* CoMn3Te4 (C2/m, monoclinic): DFT (PBE) average volume per atom 22 A^3/atom
* Hf2Nb3 (Fmmm, orthorhombic), (100) biaxial strain, ε = +0.75%: PET-OMat-S (machine-learned potential) average volume per atom 20 A^3/atom